Simulation summary

| compound | symmetry | system | functional | remark | binding energy (positive if they attract) (C_O(+6) + Ca_Hf(-2) → C_O–Ca_Hf(+4)) [eV] |
|---|---|---|---|---|---|
| monoclinic HfO2 | P21/c | C on O's site next to Ca on Hf's site | PBE0 | the host may rearrange around C_O–Ca_Hf(+4); the host may rearrange around C_O(+6); C_O(+6) may not be converged | 3.42 |